We ran LAK on r2SCAN geometries on Zn2SnO4 (P4122) with substitutional Hf_Sn on 6.25% of Sn sites, 7.7×10²⁰ /cm³ (periodic array of neutral dopants, at the undoped r2SCAN lattice, no spin-orbit coupling) (remark: not checked against measurements) and found that its number of free carriers per dopant in the host's bands is 0.00.

We ran TASK on r2SCAN geometries on F-43m GaP containing 7.7×10²⁰ cm⁻³ of In_Ga defects (3.12% of Ga sites) (periodic array of neutral dopants, at the undoped r2SCAN lattice, no spin-orbit coupling) (remark: not checked against measurements) and found that its number of free carriers per dopant in the host's bands is 0.00.

We ran HSE06 on r2SCAN geometries on F-43m InSb containing 4.5×10²⁰ cm⁻³ of As_Sb defects (3.12% of Sb sites) (periodic array of neutral dopants, at the undoped r2SCAN+rVV10 lattice, no spin-orbit coupling) (remark: not checked against measurements) and found that its number of free carriers per dopant in the host's bands is 0.00, its calculated band gap of the undoped host is 0.317 eV and its calculated gap between the doped cell's filled and empty bands (at the sampled k-points) is 0.248 eV.

We ran TASK on r2SCAN geometries on cubic BN (F-43m) containing 2.7×10²¹ cm⁻³ substitutional Cd on B sites (3.12% site fraction) (periodic array of neutral dopants, at the undoped r2SCAN lattice, no spin-orbit coupling) (remark: not checked against measurements; one dopant per cell can't show mixed charge states) and found that its number of free carriers per dopant in the host's bands is 0.00.

When rutile GeO2 (P42/mnm) with Sn on 4.17% of the Ge sites (1.5×10²¹ cm⁻³) (periodic array of neutral dopants, at the undoped r2SCAN lattice, no spin-orbit coupling) is calculated with TASK on r2SCAN geometries (remark: not checked against measurements), the number of free carriers per dopant in the host's bands is 0.00.

When 2H-WS2 (P63/mmc) with Se on 2.08% of the S sites (7.7×10²⁰ cm⁻³) (bulk layered crystal, periodic array of neutral dopants, at the undoped r2SCAN+rVV10 lattice, no spin-orbit coupling) is calculated with HSE06 on r2SCAN+rVV10 geometries (remark: not checked against measurements), the number of free carriers per dopant in the host's bands is 0.00, the calculated band gap of the undoped host is 1.576 eV and the calculated gap between the doped cell's filled and empty bands (at the sampled k-points) is 1.559 eV.

We ran r2SCAN on Ti-doped Ge (Fd-3m, 6.8×10²⁰ cm⁻³, 1.56 at.% substitutional Ti) (periodic array of neutral dopants, at the undoped r2SCAN lattice, no spin-orbit coupling, conduction band edge taken at L) (remark: not checked against measurements) and found that its number of free carriers per dopant in the host's bands is 0.00.

When GaAs (F-43m) with F on 6.25% of the As sites (1.4×10²¹ cm⁻³) (periodic array of neutral dopants, at the undoped r2SCAN lattice, site symmetry mm2, no spin-orbit coupling) is calculated with LAK on r2SCAN geometries (remark: not checked against measurements; the host is distorted throughout the cell; one dopant per cell can't show mixed charge states), the number of free carriers per dopant in the host's bands is 0.00.

We ran LAK on r2SCAN+rVV10 geometries on 2H-MoSe2 (P63/mmc) with O on 6.25% of the Se sites (2.0×10²¹ cm⁻³) (bulk layered crystal, periodic array of neutral dopants, at the undoped r2SCAN+rVV10 lattice, no spin-orbit coupling) (remark: not checked against measurements) and found that its number of free carriers per dopant in the host's bands is 0.00.

When F-43m InP containing 6.1×10²⁰ cm⁻³ of Ga_In defects (3.12% of In sites) (periodic array of neutral dopants, at the undoped r2SCAN+rVV10 lattice, no spin-orbit coupling) is calculated with TASK on r2SCAN geometries (remark: not checked against measurements), the number of free carriers per dopant in the host's bands is 0.00.

We ran LAK on r2SCAN+rVV10 geometries on hexagonal 2H-MoTe2 (P63/mmc) with Te sites 2.08% occupied by F (5.4×10²⁰ dopants/cm³) (bulk layered crystal, periodic array of neutral dopants, at the undoped r2SCAN+rVV10 lattice, site symmetry m, no spin-orbit coupling) (remark: not checked against measurements; another form is close in energy, and other methods may prefer it; one dopant per cell can't show mixed charge states) and found that its number of free carriers per dopant in the host's bands is 0.00.

We ran r2SCAN on heavily Mg-doped 4H-SiC (P6_3mc) with 2.78% substitution on the C sublattice (1.3×10²¹ cm⁻³) (periodic array of neutral dopants, site beside 4 Si (quasi-cubic), at the undoped r2SCAN lattice, site symmetry 1, no spin-orbit coupling) (remark: not checked against measurements; another form is close in energy, and other methods may prefer it; one dopant per cell can't show mixed charge states) and found that its number of free carriers per dopant in the host's bands is 0.00.

We ran TASK on r2SCAN geometries on F-43m InP containing 6.1×10²⁰ cm⁻³ of Sb_P defects (3.12% of P sites) (periodic array of neutral dopants, at the undoped r2SCAN+rVV10 lattice, no spin-orbit coupling) (remark: not checked against measurements) and found that its number of free carriers per dopant in the host's bands is 0.00.

When hexagonal 2H-WSe2 (P63/mmc) with W sites 4.17% occupied by Os (6.7×10²⁰ dopants/cm³) (bulk layered crystal, periodic array of neutral dopants, at the undoped r2SCAN+rVV10 lattice, site symmetry mm2, no spin-orbit coupling) is calculated with r2SCAN on r2SCAN+rVV10 geometries (remark: not checked against measurements; one dopant per cell can't show mixed charge states), the number of free carriers per dopant in the host's bands is 0.00.

We ran LAK on r2SCAN geometries on heavily Tl-doped 4H-SiC (P6_3mc) with 2.78% substitution on the Si sublattice (1.3×10²¹ cm⁻³) (periodic array of neutral dopants, site beside 4 C (hexagonal), at the undoped r2SCAN lattice, site symmetry 3m, no spin-orbit coupling) (remark: not checked against measurements; another form is close in energy, and other methods may prefer it; one dopant per cell can't show mixed charge states) and found that its number of free carriers per dopant in the host's bands is 0.00.

When 3C-SiC (F-43m) with Pb on 3.12% of the C sites (1.5×10²¹ cm⁻³) (periodic array of neutral dopants, at the undoped r2SCAN lattice, no spin-orbit coupling) is calculated with TASK on r2SCAN geometries (remark: not checked against measurements), the number of free carriers per dopant in the host's bands is 0.00.

When Zr_Ge-doped rutile-type GeO2 (P42/mnm) at 6.25% Ge-site occupancy (2.2×10^21 cm^-3) (periodic array of neutral dopants, at the undoped r2SCAN lattice, no spin-orbit coupling) is calculated with LAK on r2SCAN geometries (remark: not checked against measurements), the number of free carriers per dopant in the host's bands is 0.00.

We ran LAK on r2SCAN geometries on O-doped BP (F-43m, 6.25% of P sites substituted, 2.7×10²¹ cm⁻³) (periodic array of neutral dopants, at the undoped r2SCAN lattice, site symmetry 3m, no spin-orbit coupling) (remark: not checked against measurements; one dopant per cell can't show mixed charge states) and found that its number of free carriers per dopant in the host's bands is 0.00.

When HfS2 (P-3m1) with 2.08% of the S sites occupied by As (6.2×10²⁰ cm⁻³) (bulk layered crystal, periodic array of neutral dopants, at the undoped r2SCAN+rVV10 lattice, no spin-orbit coupling) is calculated with LAK on r2SCAN+rVV10 geometries (remark: not checked against measurements; one dopant per cell can't show mixed charge states), the number of free carriers per dopant in the host's bands is 0.00.

We ran r2SCAN on β-Ga2O3 (C2/m) with V on 4.17% of the Ga sites (1.6×10²¹ cm⁻³) (periodic array of neutral dopants, site beside 6 O, at the undoped r2SCAN lattice, site symmetry m, no spin-orbit coupling) (remark: not checked against measurements; one dopant per cell can't show mixed charge states) and found that its number of free carriers per dopant in the host's bands is 0.00.

We ran HSE06 on r2SCAN geometries on 3C-SiC (F-43m) with Mn on 3.12% of the C sites (1.5×10²¹ cm⁻³) (periodic array of neutral dopants, at the undoped r2SCAN lattice, site symmetry m, no spin-orbit coupling) (remark: not checked against measurements; another form is close in energy, and other methods may prefer it; one dopant per cell can't show mixed charge states) and found that its number of free carriers per dopant in the host's bands is 0.00.

We ran HSE06 on r2SCAN geometries on W_Ge-doped rutile-type GeO2 (P42/mnm) at 6.25% Ge-site occupancy (2.2×10^21 cm^-3) (periodic array of neutral dopants, at the undoped r2SCAN lattice, site symmetry mmm, no spin-orbit coupling) (remark: not checked against measurements; another form is close in energy, and other methods may prefer it; one dopant per cell can't show mixed charge states) and found that its number of free carriers per dopant in the host's bands is 0.00.

We ran HSE06 on r2SCAN geometries on InGaZnO4 (R3m) with Pb on 11.1% of the In sites (1.4×10²¹ cm⁻³) (crystal with Ga and Zn in separate layers, periodic array of neutral dopants, at the undoped r2SCAN lattice, no spin-orbit coupling) (remark: not checked against measurements; one dopant per cell can't show mixed charge states) and found that its number of free carriers per dopant in the host's bands is 0.00.

When GaAlAs2 (P-4m2) with O on 6.25% of the As sites (1.4×10²¹ cm⁻³) (ordered alloy, periodic array of neutral dopants, at the undoped r2SCAN lattice, site symmetry mm2, no spin-orbit coupling) is calculated with r2SCAN (remark: not checked against measurements; another form is close in energy, and other methods may prefer it; one dopant per cell can't show mixed charge states), the number of free carriers per dopant in the host's bands is 0.00.